First-principles data

hydroxylated (001) surface of anatase TiO2 with 4.7 terminal OH groups per nm², O atom (in C6H15O3Ti; bonded to H and Ti; accepting an H bond from O, donating an H bond to O) of the adsorbed product of the step O-Ti(OiPr)3* + H2O → O-Ti(OH)(OiPr)2* + iPrOH (earlier: Ti(OiPr)4 binds at O-H and loses OiPr as iPrOH), coverage 0.78 × 10¹⁴ cm⁻² by PBEsol ΔSCF on r2SCAN+rVV10 geometries (remark: not checked against measurements; the real surface's full reconstruction is left out; the product may have lower forms) -> O 1s core-level shift with respect to O bound to 2 H atoms in gaseous H2O -3.12 eV
antipolar o-HfO2 (Pbca) with 3.12% Ca cation substitution compensated by 1.56% vacancies on the O sublattice, in-plane cell vectors of the polar phase's (001) plane scaled by 0% biaxial strain, own orientation of lowest energy, one special quasi-random Hf31CaO63 cell by LDA (remark: not checked against measurements) -> calculated band-gap energy (counting any defect levels) 3.77 eV
gaseous Fe(chd)(CO)2, name: dicarbonyl(1,3-cyclohexadiene)iron by binary-encounter-Bethe (BEB) theory on Hartree-Fock orbitals with an ωB97M-V threshold (remark: not checked against measurements; its ionization threshold is unsure; Hartree-Fock's electronic state may differ from DFT's; a ground state's spin is unsure) -> electron-impact TICS at 50 eV 19.2 Å², electron-impact TICS at 70 eV 21.1 Å², electron-impact TICS at 100 eV 21.3 Å², electron-impact TICS at 200 eV 18.0 Å², electron-impact TICS at 500 eV 11.1 Å², electron-impact TICS at 1000 eV 6.89 Å²
amorphous Si3N4 with 4.3 NH2 and 4.3 NH per nm², reaction N-H* + Mo(cht)(CO)3 → N-Mo(CO)3(cht·H)* (Mo(cht)(CO)3 = tricarbonyl(cycloheptatriene)molybdenum), 1.16 nm² cell by r2SCAN+rVV10 (remark: its edge-sharing tetrahedra may be unusually reactive; one patch of a glass that a learned potential made; the slab has a lower form) -> newly formed H-C bond length in the product 1.12 Å, newly formed Mo-N bond length in the product 2.12 Å
TaNF adsorbed on N-terminated ε-TaN(10-11) by rev-vdW-DF2 -> shortest Ta–N bond length between adsorbate and surface 1.97 Å, shortest bond from adsorbate Ta to surface Ta 2.87 Å, shortest N–Ta bond length between adsorbate and surface 2.11 Å, intra-adsorbate Ta–F bond length 1.90 Å, intra-adsorbate Ta–N bond length 1.89 Å
the reaction SiH3F* → SiH3* + F* on Ru/Si-terminated CsCl-type RuSi(110) by r2SCAN+rVV10//rev-vdW-DF2 (remark: not checked against measurements) -> reaction energy with each species adsorbed separately 0.78 eV
bare molybdenum(110), reaction Mo(CO)6 → Mo(CO)5* + CO* at a full inhibitor layer of butanal (bound by butanal → C4H7O* + ½ H2; 5.9 per nm²), less one molecule per cell,, at a gas pressure of 10 Pa, in a 1.54 nm² simulation cell by transition-state theory on r2SCAN+rVV10 (remark: not checked against measurements; with estimated vibrations) -> Arrhenius activation energy for reaction from the adsorbed state (250 °C) 1.58 eV, log10 A (s⁻¹), reaction from the adsorbed state, 250 °C 9.0, log k (base 10, k in s⁻¹) for the surface reaction from the adsorbed state at 250 °C -6.2, log10 of the back-reaction rate constant in s⁻¹ at 250 °C -6.6, log10 of the reactive sticking coefficient at 250 °C -19.5
Ca-Pd-Pb compound CaPdPb in Pnma, #62, crystal structure from r2SCAN, cell edges b, a, c in order of increasing length by HSE06 + Boltzmann transport with a constant mean free path (remark: the same calculation in r2SCAN missed its lab check) -> 1/(e·abs(mean RH)) at 295 K 2.56 ×10²² cm⁻³, Hall mobility at 295 K divided by the mean free path in nm 1.18 cm²/Vs
Al_3 on bare Ge(100)-p(2×2) featuring buckled surface dimers, no passivation, most stable structure located, not reacted with the substrate by r2SCAN+rVV10 (remark: this method missed its lab check; may include a change of the surface itself) -> energy gain per atom on clustering of isolated adatoms (positive if clustering is favorable) 0.58 eV, ΔE for detaching one adatom to infinite separation on the surface 0.48 eV, formation energy per atom with respect to bulk metal 0.15 eV, binding energy per atom relative to free atoms (positive = bound) 3.59 eV
freestanding nanosheet of polar Pmn2_1-phase HfO2 with (011) faces and 5 cation layers, Miller indices referred to a 3.4 × 5.1 × 3.8 Å cell, under +1.5% biaxial strain, clean surfaces by one-shot HSE06 on r2SCAN+rVV10 orbitals and geometries (remark: not checked against measurements) -> E_bulk(parent crystal, same strain) − E_bulk(monoclinic P21/c, unstrained) 148.0 meV per cation
AlClI* → AlI* + Cl* on Al/Co-terminated CoAl(110) by RPBE//rev-vdW-DF2 (remark: this method puts whole depositions too far uphill; a bond is so stretched that an adsorbate may be little more than its pieces) -> reaction energy with each species adsorbed separately 0.46 eV
reaction SiIN(CH3)2* → SiN(CH3)2* + I* on Si-terminated ZrSi2(021) (axes c < a < b) by r2SCAN+rVV10//rev-vdW-DF2 (remark: the same calculation in rev-vdW-DF2 missed its lab check) -> activation energy (Ea) relative to the adsorbed reactant state 0.24 eV